Computed values

crystal, space group, case, theory, substitution energy [eV]
Al4AsP2Sb, "R3m, rhombohedral", "Te_Sb, 1/4 substitution", r²SCAN, 0.3